Compound; System; Functional; r(C···H) of the scissile bond in the transition structure [angstrom]; Magnitude of the imaginary vibrational wavenumber at the saddle point, slab kept rigid [cm^-1]; Bader charge on the adsorbate in the transition state (net) [e]; ZPE correction to E_a,fwd [eV]
Ir(hfac)(CO)2* → Ir(CF3C(O)CC(CF3)O)(CO)2* + H* on Ir(211) at 2.2 B per nm² precoverage; 1.82 nm² cell, hfac: hexafluoroacetylacetonate; rev-vdW-DF2; 1.51; 845; -0.54; -0.22
the reaction cyclo[CH2CH2CH2CH2CHCH]* → cyclo[CH2CH2CH2CHCHCH]* + H* on Si/Ti-terminated C54-TiSi2(131) (axes a < b < c); -; rev-vdW-DF2; 1.69; 702; -1.03; -0.15
dmpd (2,4-dimethylpentadienyl) H-loss step Ru(dmpd)2* → Ru(CH3C(CH2)CHC(CH2)CH2)(dmpd)* + H* on Ru(10-15) precovered with 5.9 CO per nm²; 1.69 nm² cell, dmpd: 2,4-dimethylpentadienyl; rev-vdW-DF2; 1.51; 907; -0.27; -0.13